First-principles data

HSE06+D3(BJ) run on BiSbS2F2 (#31) (remark: doubtful: the cell and its end members may not have kept one structure) finished: enthalpy of mixing ΔH_mix from the Pnma end members BiSF and SbSF = 4.934 meV atom⁻¹
PET-OMAD-S (machine-learned potential) run on HfSnS2Se2 (Imm2) finished: G_VRH = 23.90 GPa, Young's modulus (Voigt–Reuss–Hill average) = 59.44 GPa, ν_VRH = 0.243, polycrystalline longitudinal elastic wave velocity v_l = 3.442 km/s, transverse elastic wave velocity in the polycrystal = 2.004 km/s, Debye characteristic temperature from elastic data = 229.0 K
GGA-PBEsol run on Ba5SrSe2Te4 (#12) finished: polycrystalline longitudinal elastic wave velocity v_l = 3.438 km/s, transverse elastic wave velocity in the polycrystal = 1.954 km/s, Debye characteristic temperature from elastic data = 191.3 K
r2SCAN+D3(BJ) run on CsTaOBrF3 (#1) finished: total (electronic + ionic) dielectric constant = 6.7
GAM run on YB (#63) finished: density of states within about 0.2 eV of the Fermi energy = 0.652 states/eV per atom, mean Fermi velocity ⟨v_F⟩ = 4.085 10⁵ m/s, Drude plasma energy ħω_p averaged over directions = 4.464 eV, bulk resistivity × MFP, directional mean = 11.99 10⁻¹⁶ Ω m²
GFN1-xTB (tight binding) run on BC8 silicon, uniaxial strain ∥ [001]: +1.5% finished: strain energy = 1.577 meV atom⁻¹, uniaxial normal stress (compression negative) = 1.727 GPa
r2SCAN+rVV10 run on half-Heusler MgNiSb finished: average volume per atom = 18.1 Å3/atom
GW (G0W0 from r2SCAN) run on RbTlCuAuI4 (#5) finished: computed E_g = 3.82 eV